HSE06 hybrid DFT gives the (110) surface of In₂Y₃La (No. 26) (film 9.3 angstroms in thickness) an electronic density of states near the Fermi level (within about 0.2 eV) of 0.530 states/eV per atom. v2-sregTM predicts that Ni₃PtCr (No. 12) has an electronic density of states near the Fermi level (within about 0.2 eV) of 1.510 states/eV per atom. DFT (PBEsol) predicts that ZnAg₄Ca₅ (No. 123) has an electronic density of states near the Fermi level (within about 0.2 eV) of 0.726 states/eV per atom. r²SCAN+SOC gives Ru₇Mo (No. 187) an electronic density of states near the Fermi level (within about 0.2 eV) of 0.847 states/eV per atom. r2SCAN meta-GGA predicts that the (110) surface of GaCoMn (No. 107) (film 6.3 angstroms in thickness) has an electronic density of states near the Fermi level (within about 0.2 eV) of 0.393 states/eV per atom, a DOS spin polarization near EF of -17.89 % and a largest local magnetic moment (spin contribution) of 3.825 μ_B. DFT (PBEsol) gives the (010) surface of Y₃GeTe₂ (No. 12) (film 12.7 angstroms in thickness) an electronic density of states near the Fermi level (within about 0.2 eV) of 0.535 states/eV per atom. DFT (PBEsol) predicts that the (0001) surface of Ti3Nb2Al2 (R-3m) (13.3 Å film) has an electronic density of states near the Fermi level (within about 0.2 eV) of 1.185 states/eV per atom. r2SCAN meta-GGA gives the (010) surface of Sr2Cu (Pnma) (4.3 Å film) an electronic density of states near the Fermi level (within about 0.2 eV) of 0.739 states/eV per atom.